Computed values

We ran r2SCAN+rVV10 on Sb<sub>2</sub>OF<sub>8</sub> in P2/c, monoclinic and found that its ρ is 4.54 g/cc, its energy relative to the most stable decomposition products is 60 meV per atom and its crystal binding energy relative to isolated atoms is 3.67 eV/atom.
When BaTaO3 in Pm-3m is calculated with r2SCAN+rVV10, the ρ is 8.95 g/cc, the energy relative to the most stable decomposition products is 30 meV per atom, the crystal binding energy relative to isolated atoms is 7.04 eV/atom and the D(E<sub>F</sub>) is 0.23 per eV per atom.
We ran DFT-r2SCAN on SrRh<sub>3</sub>Zn<sub>2</sub> in P6/mmm, hexagonal and found that its ρ is 8.39 g/cc, its energy relative to the most stable decomposition products is 16 meV per atom, its crystal binding energy relative to isolated atoms is 3.90 eV/atom and its D(E<sub>F</sub>) is 0.81 per eV per atom.
We ran r2SCAN+rVV10 on Bi<sub>2</sub>In<sub>2</sub>Se<sub>5</sub> in P3m1, trigonal and found that its ρ is 6.56 g/cc, its energy relative to the most stable decomposition products is 13 meV per atom and its crystal binding energy relative to isolated atoms is 3.19 eV/atom.
When Co<sub>8</sub>AlO<sub>4</sub>(PO<sub>4</sub>)<sub>3</sub>F<sub>4</sub> in P1, triclinic is calculated with r2SCAN+U, the ρ is 4.31 g/cc and the energy relative to the most stable decomposition products is 79 meV per atom.
When Ag<sub>16</sub>Hg<sub>7</sub>PdGe<sub>8</sub>O<sub>32</sub> in P1, triclinic is calculated with DFT-r2SCAN, the ρ is 7.65 g/cc, the energy relative to the most stable decomposition products is 72 meV per atom and the crystal binding energy relative to isolated atoms is 3.52 eV/atom.
When AgInTeSe in Cc, monoclinic is calculated with r2SCAN+rVV10, the ρ is 5.85 g/cc, the energy relative to the most stable decomposition products is 6 meV per atom and the crystal binding energy relative to isolated atoms is 3.14 eV/atom.
When half-Heusler ErPdSb is calculated with DFT-r2SCAN, the ρ is 9.49 g/cc and the energy relative to the most stable decomposition products is -165 meV per atom.